| Formula | Case | Functional | Remark | Result |
|---|---|---|---|---|
| cyclo[CH(SiI2)CHCHCHCH] adsorbed on Ni-terminated δ-Ni2Si(100) (axes b < a < c) | - | optB88-vdW//rev-vdW-DF2 | the same calculation in rev-vdW-DF2 missed its lab check | energy of formation from HI(g), SiH₄(g), CH₄(g) and H₂(g) 0.93 eV |
| atomic Si adsorbed on Si-terminated NiSi2(111) | - | r2SCAN+rVV10//rev-vdW-DF2 | the same calculation in rev-vdW-DF2 missed its lab check | E_f (vs. SiH₄(g), H₂(g)) 0.02 eV |
| CH on the Al-precovered (13.8 atoms nm⁻²), Al/Sc-terminated Al₃Sc(111) surface | surface cell area 1.16 nm² | RPBE//rev-vdW-DF2 | the same calculation in rev-vdW-DF2 missed its lab check on clean surfaces | E_f (vs. CH₄(g), H₂(g)) 1.16 eV; ΔΔE_ads vs. clean surface (positive = weaker binding) -0.58 eV |
| Cp adsorbed on Ru(0001) | - | RPBE//rev-vdW-DF2 | the same calculation in rev-vdW-DF2 missed its lab check | E_f (vs. CH₄(g), H₂(g)) 5.51 eV |
| nitrogen incorporated in place of oxygen in an amorphous oxide of In, Ga and Zn in the atomic ratio 1:1:4 | O site, pre-defect bonds 1.85/1.85 Å to Ga and 1.92 Å to Zn, E_F = E_C, vs. ½N₂ and ½O₂ | HSE06 (relaxed in HSE06) | a learned potential made the glass; not checked against measurements, and a related check on crystals missed; one site in one model | ΔE_f (charge +1) 5.52 eV; ΔE_f (charge 0) 4.48 eV; ΔE_f (charge -1) 3.62 eV |
| Si-terminated IrSi(011) slab (axes b < a < c) carrying adsorbed Ir(CO) | - | optB88-vdW//rev-vdW-DF2 | the same calculation in rev-vdW-DF2 missed its lab check | formation energy ΔE_f with respect to solid iridium and gaseous CH₄, H₂O and H₂ 1.35 eV |
| interstitial H near the a-Al₂O₃/a-In₃GaZn₂O₈ interface | 0.2 Å from interface 2 in a-Al₂O₃, bonded to 1 O for q = +1 and to 1 Ga for q = -1, E_F at the VBM of a-In₃GaZn₂O₈, relative to H₂ molecules | HSE06 | one site in one model; not checked against measurements | ΔE_f, charge state +1 -3.31 eV; ΔE_f, charge state -1 3.77 eV |
| SiCl₂F(ads) on Si-terminated WSi₂(112), tetragonal phase | - | optB88-vdW//rev-vdW-DF2 | the same calculation in rev-vdW-DF2 missed its lab check; some starts fell apart, so it may be short-lived | energy of formation from HF(g), SiH₄(g), HCl(g) and H₂(g) -4.06 eV |
| Al(CH3CH(CH2)CH3)(acac) adsorbed on Al/Ir-terminated IrAl(110) | acac: acetylacetonate | rev-vdW-DF2 | this method missed its lab check | formation energy ΔE_f with respect to solid aluminum and gaseous CH₄, H₂O and H₂ 3.48 eV |
| a-ZrO₂/a-SiO₂ interface with a nearby oxygen vacancy | layer: amorphous ZrO₂, distance from interface 1: 0.3 Å, bonded atoms: 1 Si + 1 Zr, Fermi level: VBM of a-ZrO₂, reference: O₂ molecules | HISS | one site in one model; not checked against measurements | ΔE_f, charge state +1 2.76 eV; ΔE_f, charge state 0 5.82 eV |
| CHNH on Ni(111) | - | RPBE//rev-vdW-DF2 | the same calculation in rev-vdW-DF2 missed its lab check | formation energy relative to CH₄(g), NH₃(g) and H₂(g) 2.12 eV |
| BHOC(CH3)(CHC(CH3)(O)) adsorbed on Ir(211) | - | r2SCAN+rVV10//rev-vdW-DF2 | the same calculation in rev-vdW-DF2 missed its lab check | energy of formation from BH₃(g), H₂O(g), CH₄(g) and H₂(g) 1.27 eV |